Calculated properties

GGA-PBEsol predicts that monoclinic titanium tantalum silicide Ti2Ta3Si4 (space group No. 14) (cell parameters taken from Hf2Ta3Si4) has a density of electronic states g(E) within roughly 0.4 eV on either side of the Fermi level of 0.464 states/eV per atom. LDA predicts that orthorhombic gallium tin bismuth arsenide Ga2Sn4BiAs (space group No. 39) (+2.4% isotropic strain within the (001) plane) has a density of electronic states g(E) within roughly 0.4 eV on either side of the Fermi level of 0.180 states/eV per atom. GGA-PBEsol predicts that monoclinic copper platinum cobalt oxide CuPtCo2O4 (space group No. 13) (at 6 GPa) (remark: doubtful: two programs disagree under PBEsol) has a density of electronic states g(E) within roughly 0.4 eV on either side of the Fermi level of 0.523 states/eV per atom. HSE12s predicts that tetragonal gadolinium aluminum oxide Gd3AlO (space group No. 115) (at 1.5 GPa) has a density of electronic states g(E) within roughly 0.4 eV on either side of the Fermi level of 0.452 states/eV per atom and a maximum site-projected spin moment of 7.127 μ_B. optPBE-vdW gives tetragonal iron nickel palladium antimonide FeNi4PdSb (space group No. 123) a density of electronic states g(E) within roughly 0.4 eV on either side of the Fermi level of 0.670 states/eV per atom and a maximum site-projected spin moment of 3.043 μ_B. r²SCAN gives orthorhombic intermetallic Ti4CdAu (space group No. 59) (remark: doubtful: it relaxed to a cell whose proportions differ from the given one's by over 8%) a density of electronic states g(E) within roughly 0.4 eV on either side of the Fermi level of 0.883 states/eV per atom, a shear modulus (VRH average) of 38.49 GPa, a Young's modulus E in the Hill approximation of 104.8 GPa, a Hill-averaged Poisson ratio of 0.362, a polycrystalline P-wave velocity of 4.741 km/s and a transverse elastic wave velocity in the polycrystal of 2.206 km/s. MVS gives trigonal magnesium copper zinc phosphide Mg3Cu2Zn2P4 (space group No. 164) (-0.8% axial strain in the [11-20] direction) a density of electronic states g(E) within roughly 0.4 eV on either side of the Fermi level of 0.037 states/eV per atom. GFN1-xTB (tight binding) gives Nb2Mo3Se10 (space group Cm) (-2.4% biaxial strain in the (001) plane) (remark: doubtful: it relaxed to a cell whose proportions differ from the given one's by over 8%) a density of electronic states g(E) within roughly 0.4 eV on either side of the Fermi level of 0.599 states/eV per atom, an energy difference ΔE with respect to the unstrained lattice of 9.054 meV per atom and an average in-plane stress (tensile positive) of -3.605 GPa. r²SCAN gives monoclinic ordered Hf0.5Ti0.5ZrO (space group No. 6) (Pm ordering, 62% unlike pairs) a density of electronic states g(E) within roughly 0.4 eV on either side of the Fermi level of 0.324 states/eV per atom and an energy per atom referenced to the Pm-ordered phase with 46% unlike pairs of 4.848 meV per atom. HSE12s+SOC predicts that trigonal ordered ZrSe1.2Te0.8 (space group No. 164) (-0.5% isotropic strain within the (0001) plane) has a density of electronic states g(E) within roughly 0.4 eV on either side of the Fermi level of 0.190 states/eV per atom. r²SCAN predicts that tetragonal ordered BaCoSi0.25Ge0.75 (space group No. 107) (-0.5% isotropic strain within the (001) plane) has a density of electronic states g(E) within roughly 0.4 eV on either side of the Fermi level of 0.677 states/eV per atom, an energy difference ΔE with respect to the unstrained lattice of 0.396 meV per atom and an average in-plane stress (tensile positive) of -0.485 GPa. r²SCAN gives rhombohedral intermetallic UCo3 (space group No. 166) a density of electronic states g(E) within roughly 0.4 eV on either side of the Fermi level of 1.445 states/eV per atom. SCAN+rVV10 gives orthorhombic tungsten nickel silicide WNi2Si3 (space group No. 26) (-1.5% isotropic strain within the (100) plane) a density of electronic states g(E) within roughly 0.4 eV on either side of the Fermi level of 0.211 states/eV per atom. GGA-PBEsol predicts that tetragonal vanadium iridium germanide VIrGe (space group No. 111) (cell parameters taken from TaIrGe) has a density of electronic states g(E) within roughly 0.4 eV on either side of the Fermi level of 0.528 states/eV per atom, a shear modulus (VRH average) of 57.36 GPa, a Young's modulus E in the Hill approximation of 147.8 GPa, a C11 of 185.6 GPa, a C12 of 87.14 GPa and a C13 of 82.58 GPa. r²SCAN gives orthorhombic intermetallic Nb6Mo5Co (space group No. 71) a density of electronic states g(E) within roughly 0.4 eV on either side of the Fermi level of 0.638 states/eV per atom. HSE06 predicts that monoclinic intermetallic Co6PtPd (space group No. 8) has a density of electronic states g(E) within roughly 0.4 eV on either side of the Fermi level of 0.219 states/eV per atom, a spin polarization near E_F of -33.90 % and a maximum site-projected spin moment of 2.216 μ_B. r²SCAN predicts that tetragonal intermetallic MnGaSn (space group No. 139) (antiferromagnetic order between adjacent (100) planes) has a density of electronic states g(E) within roughly 0.4 eV on either side of the Fermi level of 0.442 states/eV per atom, a maximum site-projected spin moment of 3.637 μ_B and a total energy relative to the ferromagnetically initialized calculation of -8.83 meV per Mn atom. mBEEF predicts that orthorhombic CrAg2Se2F (space group No. 59) (ferromagnetic) has a density of electronic states g(E) within roughly 0.4 eV on either side of the Fermi level of 0.067 states/eV per atom, a spin polarization near E_F of 81.94 % and a maximum site-projected spin moment of 3.196 μ_B. r²SCAN gives rhombohedral intermetallic CoAg2Al2 (space group No. 160) (spin polarization neglected) a density of electronic states g(E) within roughly 0.4 eV on either side of the Fermi level of 0.600 states/eV per atom. r²SCAN predicts that rhombohedral palladium nickel tin antimonide Pd3NiSn2Sb6 (space group No. 148) (+1.5% isotropic strain within the (10-10) plane) has a density of electronic states g(E) within roughly 0.4 eV on either side of the Fermi level of 0.403 states/eV per atom, an energy difference ΔE with respect to the unstrained lattice of 3.084 meV per atom and an average in-plane stress (tensile positive) of 1.437 GPa. GGA-PBEsol gives PuAl3 (space group R-3m) (+2.4% uniaxial strain along [11-20]) (remark: not the ground state) a density of electronic states g(E) within roughly 0.4 eV on either side of the Fermi level of 1.680 states/eV per atom, a spin polarization near E_F of 72.29 %, a maximum site-projected spin moment of 4.807 μ_B, an energy difference ΔE with respect to the unstrained lattice of 3.574 meV per atom and an applied uniaxial stress (σ > 0 for tension) of 2.430 GPa. AM05 gives hexagonal intermetallic ScAuAl (space group No. 190) (+0.8% isotropic strain within the (10-10) plane) a density of electronic states g(E) within roughly 0.4 eV on either side of the Fermi level of 0.473 states/eV per atom. GGA-PBEsol predicts that tetragonal intermetallic Pd2AuIn (space group No. 131) has a density of electronic states g(E) within roughly 0.4 eV on either side of the Fermi level of 0.345 states/eV per atom. AM05 gives trigonal scandium titanium bismuth phosphide ScTi3Bi2P2 (space group No. 164) (P3m1 ordering, 2% unlike pairs) (remark: doubtful: a label or description may not fit the structure that was computed) a density of electronic states g(E) within roughly 0.4 eV on either side of the Fermi level of 0.609 states/eV per atom.